Calculated properties

Task: estimate the LAK with a full core hole on r2SCAN geometries result for an O atom (neighbours Ga at 1.79 Å (which has 4 O), Ga at 1.82 Å (4 O), In at 2.55 Å (4 O); 2.3 Å from the defect) at an O vacancy (charge 0; the missing O was bonded to 2 In and 1 Ga; nearest metals In at 1.0 Å, In at 2.2 Å, Ga at 2.9 Å, Ga at 3.4 Å and Zn at 3.7 Å) in amorphous InGaZnO4 cooled from the melt at 270 K/ps (1 eV broadening, energy scale calibrated to ZnO's measured peak) (remark: such values missed their lab check; a learned potential made the glass; the structure isn't a minimum in HSE06).
Answer: O K-edge XANES onset energy at σ = 0.25 Mb 531.67 eV, center of gravity of the O K-edge absorption from 528 to 548 eV 538.41 eV, X-ray absorption peak energy Ep (O K edge, 1st of 3 peaks) 534.4 eV, absorption peak position E_peak at the O K edge (peak 2 of 3) 540.4 eV and energy of the 3rd of 3 peaks in the O K-edge XAS spectrum 543.2 eV